Computed values

1. La6Ru3Bi in P21/m: r²SCAN mean Bader effective charge QB of La 1.15 e, mean Bader effective charge QB of Ru -1.79 e, mean Bader effective charge QB of Bi -1.55 e
2. NiAs-type CoAs: r²SCAN mean Bader effective charge QB of Co 0.18 e, mean Bader effective charge QB of As -0.18 e
3. ZrAuZnGa in Pmmm: r²SCAN mean Bader effective charge QB of Zr 1.51 e, mean Bader effective charge QB of Au -1.19 e, mean Bader effective charge QB of Zn -0.01 e, mean Bader effective charge QB of Ga -0.31 e
4. BaZn2Ti2O7 in Imm2: r²SCAN mean Bader effective charge QB of Ba 1.61 e, mean Bader effective charge QB of Zn 1.34 e, mean Bader effective charge QB of Ti 2.27 e, mean Bader effective charge QB of O -1.26 e
5. C15H13ClN4O2 in P-1: r2SCAN+rVV10 mean Bader effective charge QB of C 0.35 e, mean Bader effective charge QB of H 0.20 e, mean Bader effective charge QB of O -1.22 e, mean Bader effective charge QB of N -1.32 e, mean Bader effective charge QB of Cl -0.24 e
6. cubic vacancy-ordered double perovskite Rb2TeI6: r2SCAN+rVV10 mean Bader effective charge QB of Rb 0.87 e, mean Bader effective charge QB of Te 0.91 e, mean Bader effective charge QB of I -0.44 e
7. CsTlAgI3 in P21/m: r2SCAN+rVV10 mean Bader effective charge QB of Cs 0.81 e, mean Bader effective charge QB of Tl 0.58 e, mean Bader effective charge QB of Ag 0.31 e, mean Bader effective charge QB of I -0.57 e
8. Ba2SrWO6 in I4/m: r²SCAN mean Bader effective charge QB of Ba 1.60 e, mean Bader effective charge QB of Sr 1.59 e, mean Bader effective charge QB of W 3.14 e, mean Bader effective charge QB of O -1.32 e
9. K4BiIn3O8 in R-3m: r²SCAN mean Bader effective charge QB of K 0.82 e, mean Bader effective charge QB of Bi 1.82 e, mean Bader effective charge QB of In 1.86 e, mean Bader effective charge QB of O -1.34 e
10. PbBiO(PO4) in P-1: r²SCAN mean Bader effective charge QB of Pb 1.51 e, mean Bader effective charge QB of Bi 1.99 e, mean Bader effective charge QB of P 3.86 e, mean Bader effective charge QB of O -1.47 e
11. LaEuIr2B2N2 in P4mm: r²SCAN mean Bader effective charge QB of La 1.82 e, mean Bader effective charge QB of Eu 1.59 e, mean Bader effective charge QB of Ir -0.64 e, mean Bader effective charge QB of B 0.93 e, mean Bader effective charge QB of N -1.99 e
12. SrMg2Ga in P4/nmm: r²SCAN mean Bader effective charge QB of Sr 1.27 e, mean Bader effective charge QB of Mg 0.71 e, mean Bader effective charge QB of Ga -2.69 e